Calculated properties

strontium magnesium fluoride (SrMgF4) (space group Cmc21), Sm-for-Sr substitution (Sm_Sr), in the growth limit that most favours this defect by r2SCAN with HSE06 band edges (remark: further charges may be stable) => formation energy with Fermi level in mid gap -2.17 eV